* Ta4AuC2S (space group P-6m2): r²SCAN nearest-neighbour bond length d(Ta–C) 2.17 Å, nearest-neighbour bond length d(Ta–S) 2.57 Å, nearest-neighbour bond length d(Ta–Au) 2.88 Å
* alpha-N (space group Pa-3): r2SCAN+rVV10 NN N–N separation 1.09 Å